{"formula": "Ba4Ti3O10 in the Ruddlesden-Popper structure", "case": "(001) growth plane, 0% equibiaxial strain, Fmm2, ideal Ruddlesden–Popper axes a ≤ b", "xc": "r²SCAN+rVV10", "remark": "not checked against measurements", "a [angstrom]": 4.015, "unit-cell dimension b [angstrom]": 4.015, "lattice parameter c [angstrom]": 29.117, "volume per formula unit [Å³]": 234.67, "avg. ∠M–X–M (X = anion linking MX₆ octahedra) [degrees]": 174.2}
{"formula": "bulk SnF4 crystal", "sg": "I4/mmm", "case": "etch reaction SnF4(s) + 2 HI(g) → SnF2I2(g) + 2 HF(g)", "xc": "ωB97M-V//r²SCAN+rVV10", "remark": "only r2SCAN+rVV10 has a lab check's verdict", "overall energy of reaction per atom etched [eV]": 0.56}
{"formula": "Rh(cyclo[CCHCHCHCH]) on the Rh(100) surface", "xc": "r²SCAN+rVV10//rev-vdW-DF2", "remark": "the same calculation in rev-vdW-DF2 missed its lab check; an adsorbate's ring lies on the surface, and has nearly left its metal", "formation energy relative to Rh(s), CH4(g) and H2(g) [eV]": 5.24}
{"formula": "amorphous multicomponent oxide with In, Ga and Zn cations in a mole ratio of 1:3:6", "case": "Zn atom (bonded to 4 O; 3.58 Å from the defect) at interstitial H (charge -1; as H on metal; nearest metals Ga at 1.6 Å, Ga at 2.0 Å, Ga at 2.9 Å, In at 3.0 Å and Zn at 3.3 Å)", "xc": "DFT (r2SCAN)", "remark": "such values missed their lab check; a learned potential made the glass; usually not the lowest form at this charge", "C_Q(⁶⁷Zn) [MHz]": 9.4, "asymmetry parameter of the nuclear quadrupole interaction": 0.55}